DFT results

formula & symmetry & system & theory & remark & result \\
\hline
aqueous ligand substitution [AsO2(H3SiO4)(OH)]⁻ + H4SiO4 → [AsO2(H3SiO4)2]⁻ + H2O & - & ligand, in any protonation state: silicate & PBE0-D3(BJ)/SMD//B3LYP-D4 with no outer waters & not checked against measurements, and ωB97M-V/SMD's mean absolute error on binding constants is 9.3 log units & log10 of the equilibrium constant at 25 °C -0.5 \\
fluorinated wurtzite ZnO(10-10), with 11.9 F per nm² & - & ligand transfer F* + TiBr4 → Br* + TiFBr3, which hands Br to a top Zn atom (originally bonded to 4 F and 1 O), 1.34 nm² cell & HSE06-D3(BJ)//r2SCAN+rVV10 & r2SCAN+rVV10 missed its lab check on barriers; a higher saddle may lie on the way; a ligand has nearly transferred in the adsorbed state; a lower path may exist; the barrier may be largely the molecule's release from another site; the surface is metastable, as it has a lower form & activation barrier (from the adsorbed state) 0.85 eV; overall barrier (largest rise from any state to a later one, desorption included) 0.85 eV \\
grain-boundary diffusion of Mo along the (11-22)[1-100] symmetric tilt boundary of hcp Ru & - & - & RPBE & the same calculation in r2SCAN missed its lab check & activation energy including any defect formation (along [1-100]) 4.01 eV; activation energy including any defect formation (along [11-2-3]) 3.35 eV; activation energy in the easiest direction minus the bulk's -1.54 eV; activation energy in the easiest direction minus the bulk's, plus the segregation energy -1.68 eV \\
silylated SiO2 (α-cristobalite, (101) face) with 2.4 –OSi(CH₃)₃ and 2.4 residual OH per nm² & - & P atom (in a molecule with no bond to the surface; bonded to 3 O and C) of intact adsorbed BuPO3H2, adsorption density 0.61 nm⁻² & r2SCAN+rVV10 & one of several forms of this termination & shortest bond length P-O 1.49 Å; longest bond length P-O 1.58 Å; bond length P-C 1.79 Å; height above the adsorbate-free surface's top heavy atom -0.9 Å \\
3C polytype of SiC (F-43m) with vanadium substituting for 3.12% of the silicon at a dopant density of 1.5×10²¹ cm⁻³ & - & periodically repeated neutral impurity with -42m point symmetry, at the pure host's r2SCAN lattice constants, SOC not included & DFT (r2SCAN) & not checked against measurements; another form is close in energy, and other methods may prefer it & mean energy of the minority-spin V d level in the conduction band (above the valence band edge) 3.23 eV; bottom of the minority-spin V d level in the conduction band (above the valence band edge) 2.39 eV; top of the minority-spin V d level in the conduction band (above the valence band edge) 4.11 eV; filling of the minority-spin V d level in the conduction band 0.0 %; share on V of the minority-spin V d level in the conduction band 58 % \\
cubic Dy$_{2}$O$_{3}$ & Ia-3 & Cu at the Dy position, Wyckoff 8a site, 6-fold coordinated by O, mean neighbour distance 2.28 Å & r2SCAN with HSE06 band edges & this method missed its lab check on levels & zero phonon line (hole capture at charge -2) 3.27 eV; relaxation energy (hole capture at charge -2) 1.50 eV; classical barrier to nonradiative capture (hole capture at charge -2) 0.52 eV \\
Ga dangling bond back-bonded to three As atoms near the Al2O3/In0.5Ga0.5As(110) interface & - & 1.2 Å into the In0.5Ga0.5As from interface 1, the upper (110) face of In0.5Ga0.5As against Al2O3, total charge +1, reaction: Ga-H + H in a bond of the channel → bare Ga + H2 & DFT (r2SCAN) & one path at one site in one model; the bonds that change differ from those named; the reactants have a lower arrangement; not checked against measurements & energy of the initial state relative to the neutral dangling bond alone, H2 in the gas and a hole at the valence edge of In0.5Ga0.5As -0.09 eV \\
bixbyite In2O3 & - & complex of In-site Mg and In-site Zn (MgIn–ZnIn), charge -1, spin 1/2, on the In site with 6 O at a mean 2.18 Å and the In site with 6 O at a mean 2.19 Å, about C1 symmetry, nucleus: O with 4 In at 2.15 to 2.25 Å, 2.71 Å from the atom with the most spin & hybrid DFT (HSE06) & this charge is never the stable one & principal ¹⁷O hyperfine value (smallest in size) 0.99 MHz; principal ¹⁷O hyperfine value (middle in size) 1.37 MHz; principal ¹⁷O hyperfine value (largest in size) -26.8 MHz; core-polarization part of the isotropic ¹⁷O hyperfine coupling 7.77 MHz \\